Calculated properties

Within r2SCAN+rVV10, ZrSnS4 [P21/m] is found to have an average volume per atom of 25.1 Å^3/atom.
Within DFT (r2SCAN), Be1 C1 N2 [No. 14] is found to have an average volume per atom of 7.5 Å^3/atom.
Within DFT (r2SCAN), Ca3 Ge1 Hf2 [No. 6] is found to have an average volume per atom of 30.0 Å^3/atom.
Fe1 O6 Ru1 Sr2 [No. 12] was studied in r2SCAN+U, where its average volume per atom equals 12.1 Å^3/atom.
ZrO(CO3) [P21/c] was studied in r2SCAN+rVV10, where its average volume per atom equals 12.2 Å^3/atom.
Within r2SCAN+U, Ba1 F6 Sr1 Ti1 [No. 13] is found to have an average volume per atom of 16.8 Å^3/atom.
Within r2SCAN+rVV10, MoSbO5 [Cc] is found to have an average volume per atom of 12.7 Å^3/atom.
Li8 O13 S3 [No. 226] was studied in DFT (r2SCAN), where its average volume per atom equals 10.8 Å^3/atom.
Within DFT (r2SCAN), Ag1 Hf1 Sn2 [No. 5] is found to have an average volume per atom of 21.2 Å^3/atom.
Within r2SCAN+U+rVV10, Au1 Cr2 O4 Sb1 [No. 166] is found to have an average volume per atom of 12.7 Å^3/atom.
Within DFT (r2SCAN), BaY3Si2 [C2/m] is found to have an average volume per atom of 32.3 Å^3/atom.
Cu1 Mg1 O3 Y1 [No. 160] was studied in DFT (r2SCAN), where its average volume per atom equals 14.0 Å^3/atom.
vanadium(III) oxyfluoride [No. 31] was studied in r2SCAN+U, where its average volume per atom equals 11.0 Å^3/atom.
Within DFT (r2SCAN), Al3Sn2F17 [Cm] is found to have an average volume per atom of 14.0 Å^3/atom.
MgSiN2 [R-3m] was studied in DFT (r2SCAN), where its average volume per atom equals 8.4 Å^3/atom.
Fe4 Ga1 Sb3 [No. 194] was studied in DFT (r2SCAN), where its average volume per atom equals 17.8 Å^3/atom.